Q: What does SevenNet-l3i5 (machine-learned potential) give for Ta₂Co (I4/mcm, No. 140) (biaxially strained by +2% in the (001) plane, cell otherwise fixed)?
A: The strain energy Es is 18.30 meV/atom and the mean in-plane stress σ∥ (positive = tensile) is 9.001 GPa.

Task: estimate the PBEsol result for wurtzite BeO (P6₃mc, No. 186) (+3% [11-20] uniaxial strain).
Answer: strain energy Es 6.887 meV/atom and uniaxial normal stress (compression negative) 10.74 GPa

Q: What does SCAN give for ordered Ge₀.₅Sn₂.₅N₄ (F-43m, No. 216) (+3% [001] uniaxial strain)?
A: The strain energy Es is 7.374 meV/atom and the uniaxial normal stress (compression negative) is 6.452 GPa.

Task: estimate the r2SCAN result for ε-CoSi (ε_biax = +1% in the (001) plane).
Answer: strain energy Es 2.843 meV/atom and mean in-plane stress σ∥ (positive = tensile) 4.377 GPa

Q: What does PBE+U give for cubic SrTiO₃ (ε_biax = +2.4% in the (001) plane)?
A: The strain energy Es is 14.18 meV/atom and the mean in-plane stress σ∥ (positive = tensile) is 7.244 GPa.

Task: estimate the PBEsol result for PbBaZr₂O₆ (P4/mmm, No. 123) (-2% [100] uniaxial strain).
Answer: strain energy Es 5.649 meV/atom and uniaxial normal stress (compression negative) -6.166 GPa

Task: estimate the LDA result for a sheet of MoTe2 (+1.5% uniaxial strain along a shortest lattice vector).
Answer: strain energy Es 1.156 meV/atom and 2D uniaxial stress σ (positive in tension) 0.668 N/m

Q: What does MACE-MPA-0+D3(BJ) (machine-learned potential) give for 1T-HfSe₂ (biaxially strained by +3% in the (0001) plane, cell otherwise fixed)?
A: The strain energy Es is 16.09 meV/atom and the mean in-plane stress σ∥ (positive = tensile) is 3.381 GPa.

Q: What does GFN1-xTB (tight binding) give for In₃P₂As (P3m1, No. 156) (ε_biax = -2% in the (0001) plane)?
A: The strain energy Es is 7.580 meV/atom and the mean in-plane stress σ∥ (positive = tensile) is -2.282 GPa.

Q: What does PET-OMat-S (machine-learned potential) give for ordered Ta₀.₅Nb₀.₅Co₂ (F-43m, No. 216) (+1% [001] uniaxial strain)?
A: The strain energy Es is 0.946 meV/atom and the uniaxial normal stress (compression negative) is 2.408 GPa.

Task: estimate the EAM (force field) result for CoNi4Cu5 (P-6m2) (-2.25% biaxial strain in the (0001) plane).
Answer: strain energy Es 13.26 meV/atom and mean in-plane stress σ∥ (positive = tensile) -8.823 GPa

Task: estimate the MACE-MPA-0 (machine-learned potential) result for ordered In₀.₅Al₀.₅P₀.₅As₀.₅ (R3m, No. 160) (sheared by +6.75% between the [1-100] and [0001] axes).
Answer: strain energy Es 8.242 meV/atom and shear stress 1.557 GPa

Task: estimate the MACE-MPA-0 (machine-learned potential) result for InGa₂P₂As (Imm2, No. 44) (+2.4% strain along [100], no Poisson relaxation).
Answer: strain energy Es 4.975 meV/atom and uniaxial normal stress (compression negative) 2.739 GPa

Q: What does EAM (force field) give for CrB-type ZrNi (ε_biax = -0.8% in the (001) plane) (remark: doubtful: it relaxed to a cell whose proportions differ from the given one's by over 8%)?
A: The strain energy Es is 1.153 meV/atom and the mean in-plane stress σ∥ (positive = tensile) is -1.542 GPa.

Q: What does PET-OMAD-S (machine-learned potential) give for ordered PtSi₀.₇₅Ge₀.₂₅ (Pm, No. 6) (ε_biax = -3% in the (001) plane)?
A: The strain energy Es is 22.57 meV/atom and the mean in-plane stress σ∥ (positive = tensile) is -8.001 GPa.

Task: estimate the PBEsol result for Rb₃CuO₂ (P2₁/c, No. 14) (sheared by +6.75% between the [100] and [010] axes).
Answer: strain energy Es 3.616 meV/atom and shear stress 0.731 GPa

Q: What does PBEsol give for K₂Sr₃La₂O₇ (Immm, No. 71) (-1.2% [100] uniaxial strain)?
A: The strain energy Es is 1.082 meV/atom and the uniaxial normal stress (compression negative) is -1.476 GPa.

Task: estimate the LDA result for ordered SnS₀.₂₅Se₀.₅Te₀.₂₅ (Pmm2, No. 25) (ε_biax = -1% in the (001) plane).
Answer: strain energy Es 1.921 meV/atom and mean in-plane stress σ∥ (positive = tensile) -1.155 GPa

Task: estimate the optB88-vdW result for ordered Hf₀.₂₅Ti₀.₂₅Zr₀.₅O₂ (P-42m, No. 111) (-3% strain along [001], no Poisson relaxation).
Answer: strain energy Es 13.58 meV/atom and uniaxial normal stress (compression negative) -13.25 GPa

Task: estimate the MACE-MPA-0+D3(BJ) (machine-learned potential) result for K₃Mo₂Cl₉ (P6₃/mmc, No. 194) (ε_biax = +3.6% in the (0001) plane).
Answer: strain energy Es 7.126 meV/atom and mean in-plane stress σ∥ (positive = tensile) 1.091 GPa

Q: What does PBE give for ScInGaAlS6 (R3) (-1.5% biaxial strain in the (11-20) plane, other dimensions held)?
A: The strain energy Es is 5.830 meV/atom and the mean in-plane stress σ∥ (positive = tensile) is -3.009 GPa.

Q: What does PBE give for Sc₂GeSiO₇ (Cm, No. 8) (ε_biax = +0.8% in the (001) plane) (remark: doubtful: it includes the strain energy of another functional's geometry)?
A: The strain energy Es is -2.324 meV/atom.

Q: What does SevenNet-0 (machine-learned potential) give for antifluorite K₂Se (Fm-3m, No. 225) (biaxially strained by +3% in the (001) plane, cell otherwise fixed)?
A: The strain energy Es is 8.290 meV/atom and the mean in-plane stress σ∥ (positive = tensile) is 1.079 GPa.

Q: What does CHGNet 0.3.0 (machine-learned potential) give for Ta2TiC3 (P-3m1) (-3.6% uniaxial strain along [0001], other dimensions held)?
A: The strain energy Es is 17.01 meV/atom and the uniaxial normal stress (compression negative) is -14.57 GPa.